DFT results

Nb2O6Sr (space group P-31m), -2.4% biaxial strain in the (0001) plane, other dimensions held by r2SCAN meta-GGA => mean electron effective mass 1.45 m_e